Na3Sr3Zn3BiAs2 (space group Imm2) / PET-OMat-S (machine-learned potential) / ΔH<sub>f</sub>: -0.5 eV per atom
Ba<sub>2</sub>RuAgC (space group P4/mmm, No. 123) / PBEsol / C44: 9.83 GPa / direction-averaged Drude plasma frequency: 3.883 eV / intraband plasma frequency ω<sub>p</sub> (E ∥ ab): 1.917 eV / intraband plasma frequency ω<sub>p</sub> (E ∥ c): 6.155 eV / bulk resistivity × MFP, directional mean: 17.57 10⁻¹⁶ Ω m² / (ρλ)_ab: 55.65 10⁻¹⁶ Ω m²